{"formula": "CuSc3O6", "sg": "P-1, No. 2", "case": "biaxially strained by +1.5% in the (010) plane", "xc": "DFT (LDA)", "strain energy E_s [meV/atom]": 5.196, "mean in-plane normal stress in the tension-positive convention [GPa]": 5.206}